Simulation summary

* bare Cu(111) surface, reaction Ru(dmpd)2 → Ru(dmpd)* + dmpd* (Ru(dmpd)2 = bis(2,4-dimethylpentadienyl)ruthenium) at a full inhibitor layer of butanethiol (bound by BuSH → C4H9S* + ½ H2; 6.1 per nm²), less one molecule per cell,, 1.48 nm² supercell, gas pressure 10 Pa: transition-state theory on r²SCAN+rVV10 (remark: not checked against measurements; a surface atom is drawn up, over an unknown barrier; from a constrained structure, not a true saddle; its electronic state is in doubt; with estimated vibrations) lg(A/s⁻¹) for the forward reaction of the adsorbed reactant, T = 250 °C 14.4, log10 k_fwd (k_fwd in s⁻¹, adsorbed reactant) at 250 °C -36.3
* bare W(110), HfCl4 adsorbed on a full inhibitor layer of phenylphosphonic acid (bound by PhPO3H2 → PC6H6O3* + ½ H2; 2.0 per nm²), less one molecule per cell,, 1.48 nm² cell: transition-state theory on optB88-vdW//r²SCAN+rVV10 (remark: not checked against measurements; with estimated vibrations) Arrhenius activation energy of molecular desorption at 250 °C 2.70 eV, log10 of the molecular desorption rate constant in s⁻¹ at 150 °C -13.8, log10 of the molecular desorption rate constant in s⁻¹ at 250 °C -7.7, log10 of the molecular desorption rate constant in s⁻¹ at 350 °C -3.5
* bare Co(0001) surface, reaction C2H3O2* + H2O → AcOH + OH* at a full inhibitor layer of acetic acid (bound by AcOH → C2H3O2* + ½ H2; 6.8 per nm²), in-plane cell area 1.47 nm²: r²SCAN+rVV10 (remark: this method missed its lab check on layers' densities and losses; other bonds change too) net reaction energy with reactants and products at infinite separation 0.43 eV
* 4H-SiC(0001), with one H on each top Si atom, (1-ethyl-1,4-cyclohexadiene)(ethylbenzene)ruthenium adsorbed, 0.98 nm² cell: r²SCAN+rVV10 (remark: crowded by its periodic images; on the hexagonally stacked one of this polytype's two terraces) d_min(H_mol–H_surf) 2.14 Å, relative lengthening of the molecule's most elongated Ru-C bond upon adsorption 3 %, net molecular charge in the adsorbed state (Bader partitioning) -0.02 e
* bare Mo(110) surface, reaction C4H10N* → C4H9* + HN* at a full inhibitor layer of butylamine (bound by BuNH2 → C4H10N* + ½ H2; 5.9 per nm²), in-plane cell area 1.54 nm²: RPBE//r²SCAN+rVV10 (remark: r2SCAN+rVV10 missed its lab check on layers' densities and losses; the products may lie far above their lowest places) reaction energy to the adsorbed products 0.07 eV
* model ruthenium native oxide, disordered RuO2 on Ru(0001), OH density 3.8 per nm², MoCl5 adsorbed on a full inhibitor layer of 3-hexyne (bound by hexyne → C6H10*; 0.6 per nm²), in-plane cell area 1.57 nm²: transition-state theory on optB88-vdW//r²SCAN+rVV10 (remark: not checked against measurements; its electronic state is in doubt; one patch of a glass that a learned potential made; with estimated vibrations) Arrhenius activation energy of molecular desorption at 400 °C 1.89 eV, log10 of the molecular desorption rate constant in s⁻¹ at 250 °C 0.7, log10 of the molecular desorption rate constant in s⁻¹ at 400 °C 4.8, log10 of the molecular desorption rate constant in s⁻¹ at 550 °C 7.4
* β-Si3N4(0001) with 6.0 OH and 6.0 NH per nm², carrying the product of O-H* + Mo(C6H6)2 → O-Mo(C6H6)(C6H6·H)*, reaction Mo(C6H6)(C6H6·H)* + H2 → MoH(C6H6)(C6H6·H)* + H* (with that H on an atom that held the fragment), 1.50 nm² cell: optB88-vdW//r²SCAN+rVV10 (remark: not checked against measurements; a product has no bond to the surface, and might desorb; other bonds change too; the slab has a lower form) ΔE_rxn (separated reactants → adsorbed products) -0.34 eV
* amorphous Al2O3 with 7.2×10¹⁴ OH/cm², reaction O-[C3H9Si]* + ZnEt2 → O-ZnEt* + [C3H9Si]Et (ZnEt2 = diethylzinc) at a full inhibitor layer of (dimethylamino)trimethylsilane (bound by SiMe3(NMe2) + H* → SiC3H9* + C2H7N; 2.7 per nm²), 1.11 nm² supercell, gas pressure 10 Pa: transition-state theory on r²SCAN+rVV10 (remark: not checked against measurements; one patch of a glass that a learned potential made; the slab has a lower form; with estimated vibrations) lg(r_net / s⁻¹) per site, competing pathways excluded, T = 150 °C -15.0, lg(r_net / s⁻¹) per site, competing pathways excluded, T = 250 °C -12.3, lg(r_net / s⁻¹) per site, competing pathways excluded, T = 350 °C -10.4
* hydroxylated m-ZrO2(-111) slab carrying 4.5 bridging OH per nm², reaction O-[C3H9Si]* + MoO2Cl2 → O-MoO2Cl* + [C3H9Si]Cl at a full inhibitor layer of (dimethylamino)trimethylsilane (bound by SiMe3(NMe2) + H* → SiC3H9* + C2H7N; 3.0 per nm²), 1.33 nm² supercell, gas pressure 10 Pa: transition-state theory on rev-vdW-DF2//r²SCAN+rVV10 (remark: not checked against measurements; from a constrained structure, not a true saddle; the top may be a constrained point on the way into the layer; with estimated vibrations) lg(r_net / s⁻¹) per site, competing pathways excluded, T = 250 °C -11.2, lg(r_net / s⁻¹) per site, competing pathways excluded, T = 400 °C -9.1, lg(r_net / s⁻¹) per site, competing pathways excluded, T = 550 °C -7.8
* bare Ru(0001) surface, bis(ethylcyclopentadienyl)ruthenium adsorbed on a full inhibitor layer of CF3C2H4SH (bound by CF3C2H4SH → C3H4SF3* + ½ H2; 5.7 per nm²), in-plane cell area 1.57 nm²: rev-vdW-DF2//r²SCAN+rVV10 (remark: not checked against measurements) molecular adsorption energy (negative if bound) -0.46 eV
* AlN(0001), with NH2 on three in four of the top Al atoms and NH3 on the rest, carrying the product of N-H* + Mo(NMe2)4 → N-Mo(NMe2)3* + HNMe2, reaction Mo(NMe2)3* + H2 → MoH(NMe2)2* + HNMe2, 1.00 nm² supercell, gas pressure 10 Pa: transition-state theory on optB88-vdW//r²SCAN+rVV10 (remark: not checked against measurements; its electronic state is in doubt; the polar slab has an unscreened field; the precursor's own reaction is doubtful; the reference surface relaxed to a lower form) lg(r_net / s⁻¹) per site, competing pathways excluded, T = 150 °C -12.5, lg(r_net / s⁻¹) per site, competing pathways excluded, T = 250 °C -9.6, lg(r_net / s⁻¹) per site, competing pathways excluded, T = 350 °C -7.7, lg(r_net / s⁻¹) per site, competing pathways excluded, T = 450 °C -6.3
* bare Rh(111) surface, reaction MoO2Cl2 → MoO2Cl* + Cl* at a full inhibitor layer of butanethiol (bound by BuSH → C4H9S* + ½ H2; 7.0 per nm²), 0.99 nm² supercell, gas pressure 10 Pa: transition-state theory on rev-vdW-DF2//r²SCAN+rVV10 (remark: not checked against measurements; a product has no bond to the surface, and might desorb; an inhibitor lifts off the surface, over an unknown barrier; an unconfirmed saddle; includes a rearrangement of the surface; its electronic state is in doubt; r2SCAN+rVV10's magnetism here may be an artefact; the inhibitors move aside, over an unknown barrier; with estimated vibrations) log10 of the reverse rate constant in s⁻¹ at 400 °C 4.9
* amorphous HfO2 with 6.7×10¹⁴ OH/cm², reaction HfCl4 → HfCl3* + Cl* at a full inhibitor layer of pinacolborane (bound by HBpin + H* → BC6H12O2* + H2; 3.3 per nm²), less one molecule per cell,, in-plane cell area 1.19 nm²: ωB97M-V//r²SCAN+rVV10 (remark: not checked against measurements; one patch of a glass that a learned potential made) ΔE_rxn (separated reactants → adsorbed products) -1.67 eV
* Cl-capped silicon (100)-(2×1) surface, one Cl on each atom of the dimers, reaction Cl* + Si3H8 → H* + SiH(SiH3)2Cl, in-plane cell area 1.18 nm²: ωB97M-V//r²SCAN+rVV10 (remark: r2SCAN+rVV10 missed its lab check on barriers) activation energy from the adsorbed state 1.72 eV, transition-state energy referenced to the reactants at infinite separation 1.35 eV
* wurtzite CoO(0001) with 5.7 bridging OH per nm² (a model of cobalt's native oxide), reaction HfCl4 → HfCl3* + Cl* at a full inhibitor layer of 3-hexyne (bound by hexyne + H* → C6H11*; 2.8 per nm²), 1.40 nm² cell: optB88-vdW//r²SCAN+rVV10 (remark: not checked against measurements; in the adsorbed product the ligand only bridges to the surface; this method nearly closes the oxide's gap) ΔE_rxn (separated reactants → adsorbed products) -0.63 eV
* bare Pt(111) surface, reaction Ru(tmm)(CO)3 → C7H5O3Ru* + H* (by C-H scission; Ru(tmm)(CO)3 = tricarbonyl(trimethylenemethane)ruthenium) at a full inhibitor layer of butanal (bound by butanal → C4H7O* + ½ H2; 5.4 per nm²), 1.67 nm² supercell, gas pressure 10 Pa: transition-state theory on r²SCAN+rVV10 (remark: not checked against measurements; a higher saddle may lie on the way; an unconfirmed saddle; assumes that the H is carried off; the inhibitors move aside, over an unknown barrier; the reference layer relaxed to a lower form; with estimated vibrations) lg(r_net / s⁻¹) per site, competing pathways excluded, T = 150 °C -33.0, lg(r_net / s⁻¹) per site, competing pathways excluded, T = 250 °C -27.1, lg(r_net / s⁻¹) per site, competing pathways excluded, T = 350 °C -23.0
* hydroxylated hexagonal La2O3(0001) (10.0 OH/nm²), MoO2Cl2 adsorbed on a full inhibitor layer of butanethiol (bound by BuSH + OH* → C4H9S* + H2O; 5.8 per nm²), less one molecule per cell,, in-plane cell area 1.20 nm²: r²SCAN+rVV10 (remark: not checked against measurements; the slab has a lower form; the surface has many forms, and lower ones may exist) molecular adsorption energy (negative if bound) -0.52 eV
* bare TiN(100), reaction [C6H6N]* + InMe3 → Me* + [C6H6N]InMe2* (InMe3 = trimethylindium) at a full inhibitor layer of aniline (bound by aniline → C6H6N* + ½ H2; 4.5 per nm²), less one molecule per cell,, 1.78 nm² cell, gas at 10 Pa: transition-state theory on r²SCAN+rVV10 (remark: not checked against measurements; the product can fall back, so it assumes a further step that takes 1 s; with estimated vibrations) lg(r_net / s⁻¹) per site, competing pathways excluded, T = 150 °C -7.2, lg(r_net / s⁻¹) per site, competing pathways excluded, T = 250 °C -8.6, lg(r_net / s⁻¹) per site, competing pathways excluded, T = 350 °C -9.5
* amorphous SiO2 with 4.1×10¹⁴ OH/cm², bis(ethylcyclopentadienyl)ruthenium adsorbed on a full inhibitor layer of (dimethylamino)dimethyl(3,3,3-trifluoropropyl)silane (bound by SiMe2(C2H4CF3)(NMe2) + H* → SiC5H10F3* + C2H7N; 2.1 per nm²), less one molecule per cell,, in-plane cell area 1.45 nm²: ωB97M-V//r²SCAN+rVV10 (remark: not checked against measurements; one patch of a glass that a learned potential made; the slab has a lower form) molecular adsorption energy (negative if bound) -1.28 eV
* a-MoO3 surface (4.1 OH nm⁻²) representing the native oxide of molybdenum, reaction Hf(NMe2)4 → Hf(NMe2)3* + NMe2* (Hf(NMe2)4 = tetrakis(dimethylamido)hafnium) at a full inhibitor layer of 3-hexyne (bound by hexyne + H* → C6H11*; 2.7 per nm²), less one molecule per cell,, 1.46 nm² supercell, gas pressure 10 Pa: transition-state theory on optB88-vdW//r²SCAN+rVV10 (remark: not checked against measurements; a surface atom is drawn up, over an unknown barrier; from a constrained structure, not a true saddle; one patch of a glass that a learned potential made; with estimated vibrations) log10 k_fwd (k_fwd in s⁻¹, adsorbed reactant) at 250 °C 8.1
* bare cubic TaN(100), distorted, MoO2Cl2 adsorbed on a full inhibitor layer of pyridine (bound by pyridine → C5H4N* + ½ H2; 5.2 per nm²), less one molecule per cell,, 1.54 nm² supercell, gas pressure 10 Pa: transition-state theory on r²SCAN+rVV10 (remark: not checked against measurements; the ideal slab's distortion is peculiar to this cell; with estimated vibrations) log10(θ) at adsorption-desorption equilibrium for the intact molecule, 400 °C, reactions ignored 0.0
* H-capped germanium (100)-(2×1) surface, one H on each atom of the dimers, reaction Ge-H* + MoOCl4 → Ge-(MoOCl4·H)*, 1.28 nm² supercell, gas pressure 10 Pa: transition-state theory on rev-vdW-DF2//r²SCAN+rVV10 (remark: this method missed its lab check on sticking probabilities; a higher saddle may lie on the way; an electron probably moves on adsorption; with estimated vibrations) log10 k_fwd (k_fwd in s⁻¹, adsorbed reactant) at 250 °C 2.9